Simulation summary

La₂N₂Ni in #139 was studied in DFT-r2SCAN, where its density equals 7.11 g/cm³, its energy above competing phases equals -37 meV/atom, its cohesive energy equals 5.67 eV/atom and its states at Fermi level equals 0.18 per eV per atom.